Computed values

## SrPb2Cl6 (P3)
r²SCAN+rVV10 results
mass density: 5.20 g/cm³
crystal binding energy relative to isolated atoms: 3.72 eV atom⁻¹

## KScS2 (R-3m)
r2SCAN meta-GGA results
mass density: 2.67 g/cm³
crystal binding energy relative to isolated atoms: 4.73 eV atom⁻¹

## CuSi2O5 (Imma)
r2SCAN meta-GGA results
mass density: 2.13 g/cm³
energy relative to competing phases: 55 meV/atom
crystal binding energy relative to isolated atoms: 5.83 eV atom⁻¹

## scheelite LuCrO4
r2SCAN meta-GGA results
mass density: 7.17 g/cm³
energy relative to competing phases: 7 meV/atom
crystal binding energy relative to isolated atoms: 5.98 eV atom⁻¹

## Rb3As2Br9 (P-3m1)
r²SCAN+rVV10 results
mass density: 4.14 g/cm³
energy relative to competing phases: -39 meV/atom
crystal binding energy relative to isolated atoms: 2.75 eV atom⁻¹

## TiNiAl (P6_3/mmc)
r2SCAN meta-GGA results
mass density: 5.33 g/cm³
energy relative to competing phases: 78 meV/atom
crystal binding energy relative to isolated atoms: 4.81 eV atom⁻¹
density of states at the Fermi level: 0.50 per eV per atom

## Rb7Pd4O8 (C2/m)
r2SCAN meta-GGA results
mass density: 5.23 g/cm³
energy relative to competing phases: 58 meV/atom
crystal binding energy relative to isolated atoms: 3.40 eV atom⁻¹
density of states at the Fermi level: 0.32 per eV per atom

## 1H-CaAlSi (P-6m2)
DFT (PBE) results
mass density: 2.36 g/cm³
energy relative to competing phases: 2 meV/atom
crystal binding energy relative to isolated atoms: 3.69 eV atom⁻¹
density of states at the Fermi level: 0.35 per eV per atom

## Tl2BaCl4 (I4/mmm)
r²SCAN+rVV10 results
mass density: 5.48 g/cm³
crystal binding energy relative to isolated atoms: 3.69 eV atom⁻¹

## Te2Br6 (C2/m)
rev-vdW-DF2 results
mass density: 4.27 g/cm³
energy relative to competing phases: 61 meV/atom
density of states at the Fermi level: 0.10 per eV per atom

## KNbF6 (P-31c)
r2SCAN meta-GGA results
mass density: 2.70 g/cm³
crystal binding energy relative to isolated atoms: 4.96 eV atom⁻¹

## CsHg2 (Imma)
r²SCAN+rVV10 results
mass density: 8.23 g/cm³
energy relative to competing phases: -31 meV/atom
crystal binding energy relative to isolated atoms: 1.04 eV atom⁻¹
density of states at the Fermi level: 0.62 per eV per atom

## PbFCl-type EuOCl
r²SCAN+rVV10 results
mass density: 6.44 g/cm³
crystal binding energy relative to isolated atoms: 5.18 eV atom⁻¹
density of states at the Fermi level: 0.22 per eV per atom
measured: density 6.42 g/cm³

## Pb2TiVO6 (I4mm)
r²SCAN+U results
mass density: 7.50 g/cm³
energy relative to competing phases: 7 meV/atom

## Ca2La2Ni2O7 (C2/m)
r²SCAN+U results
mass density: 5.79 g/cm³
energy relative to competing phases: 64 meV/atom

## Sr2Sb2O2S3 (C2/c)
r2SCAN meta-GGA results
mass density: 4.30 g/cm³
energy relative to competing phases: -9 meV/atom
crystal binding energy relative to isolated atoms: 4.30 eV atom⁻¹

## Ti2TcSi (Fm-3m)
r2SCAN meta-GGA results
mass density: 6.36 g/cm³
energy relative to competing phases: 209 meV/atom
crystal binding energy relative to isolated atoms: 5.62 eV atom⁻¹
density of states at the Fermi level: 0.90 per eV per atom

## FeCo5Ge4 (Cm)
DFT (PBE) results
mass density: 8.12 g/cm³
energy relative to competing phases: 37 meV/atom
crystal binding energy relative to isolated atoms: 4.65 eV atom⁻¹
density of states at the Fermi level: 0.75 per eV per atom

## high-temperature CuCN
r2SCAN meta-GGA results
mass density: 3.05 g/cm³
energy relative to competing phases: 361 meV/atom
crystal binding energy relative to isolated atoms: 5.08 eV atom⁻¹
measured: CuCN (monoclinic): density 2.92 g/cm³

## CsSb (P2_12_12_1)
r²SCAN+rVV10 results
mass density: 4.57 g/cm³
energy relative to competing phases: -36 meV/atom
crystal binding energy relative to isolated atoms: 2.41 eV atom⁻¹
measured: density 4.58 g/cm³ (X-ray)

## Mn2O(OH)3 (C2/m)
r²SCAN+U+rVV10 results
mass density: 3.81 g/cm³

## ScVO3 (P6_3mc)
r²SCAN+U+rVV10 results
mass density: 4.26 g/cm³
energy relative to competing phases: 112 meV/atom

## NaPF6 (P312)
r2SCAN meta-GGA results
mass density: 2.82 g/cm³
energy relative to competing phases: -122 meV/atom
crystal binding energy relative to isolated atoms: 4.17 eV atom⁻¹
measured: NaPF6 (Fm-3m): density 2.369 g/cm³ (298 K)

## Zr2Co (I4/mcm)
r2SCAN meta-GGA results
mass density: 7.18 g/cm³
energy relative to competing phases: 46 meV/atom
crystal binding energy relative to isolated atoms: 5.54 eV atom⁻¹
density of states at the Fermi level: 0.85 per eV per atom